Calculated properties

Q: What does HSE06 give for LiLaCl4 (I41/a)?
A: The calculated band gap is 6.21 eV.

Task: estimate the HSE06 result for rhombohedral ordered Cs$_{0.5}$K$_{0.5}$BH$_{4}$ (R$\bar{3}$m).
Answer: calculated band gap 6.98 eV